Computed values

ωB97M-V//ωB97X-D3(BJ) predicts that gaseous SiEt2Cl2 (name: dichlorodiethylsilane) has a C 2p weight in the hole orbital created by vertical ionization of 55 %, a Cl 3p weight in the hole orbital created by vertical ionization of 23 %, a H 1s weight in the hole orbital created by vertical ionization of 10 %, a Si 3p weight in the hole orbital created by vertical ionization of 8 % and an RMS radius of the vertically ionized orbital of 2.2 Å.